Computed values

Calculations on Al-doped Si (4×10¹³ cm⁻³) under +0.6% strain with VASP (r²SCAN) (remark: the next with an even envelope) yield an energy separation to the next level of 28.9 meV.

Calculations on GaP with 1×10¹³ cm⁻³ Mg at +0.45% strain with effective-mass theory with HSE06 parameters and dopant level (remark: the next with an even envelope) yield an energy separation to the next level of 25.9 meV.

Calculations on Ge-doped GaAs (1×10¹⁵ cm⁻³) under +0.4% strain with VASP (r²SCAN) (remark: the next with an even envelope) yield an energy separation to the next level of 16.3 meV.

Calculations on Si doped with 4×10¹⁴ cm⁻³ Ga under +0.4% strain with VASP (r²SCAN) (remark: the next with an even envelope) yield an energy separation to the next level of 29.6 meV.